Simulation summary

Calculations on TeO₂F₂ (space group R3̄c) with DFT-r2SCAN yield a formation energy of -1.50 eV/atom. With HSEsol, we obtain for BaCd₂Sb₂ (barium cadmium antimonide) (space group I4/mmm) a formation energy of -0.61 eV/atom. With r2SCAN+U, we obtain for MnMoO₄ (manganese molybdenum oxide) (space group I4₁md) a largest atomic moment of 3.48 μB, a magnetisation of 0.90 T, a size of the spin polarisation at Fermi level of 100 % and a lead of parallel spins over the best other order of 23.7 meV per magnetic atom. Calculations on Li₂PO₂N (space group Cmc2₁) with DFT-r2SCAN yield a formation energy of -2.05 eV/atom.